First-principles data

| formula | system | method | remark | result |
|---|---|---|---|---|
| SiHCl adsorbed on Mo(110) | - | RPBE//rev-vdW-DF2 | the same calculation in rev-vdW-DF2 missed its lab check | formation energy taking SiH4(g), HCl(g) and H2(g) as reference states -2.15 eV |
| non-crystalline InGaZnO4 | O atom (bonded to 2 In, 1 Ga and 1 Zn; 3.29 Å from the defect) at an O vacancy holding two H (charge 0; as two H on metals; the missing O was bonded to 2 In, 1 Ga and 1 Zn; nearest metals Ga at 2.1 Å, In at 2.2 Å, Zn at 2.3 Å, In at 2.5 Å and Zn at 3.2 Å) | HSE06 on r2SCAN geometries | such values missed their lab check; a learned potential made the glass | C_Q (e²qQ/h) of ¹⁷O 4.19 MHz |
| unsupported (101) thin film of polar orthorhombic HfO2 (space group Pmn21) with a thickness of 6 metal-atom layers | indexed on a 3.4 × 5.1 × 3.8 Å cell, 1×2 cell, with 1 × (O²⁻ added on the positive face and O²⁻ taken off on the negative face) per 52 Å² cell | r2SCAN+rVV10 | the same calculation in HSE06 missed its lab check; it may have no barrier to the lower form; only metastable; the k-mesh can miss a band edge | ionization energy (IE) from the bulk VBM at the face with positive polarization charge 8.80 eV; IP (bulk VBM, P⁻ surface) 8.24 eV |
| gas-phase dissociative ionization e⁻ + GaMe(OtBu) → GaMe⁺ + OtBu + 2 e⁻ | - | r2SCAN-D4//ωB97X-D3(BJ) | not checked against measurements | 0 K thermochemical threshold energy 10.19 eV |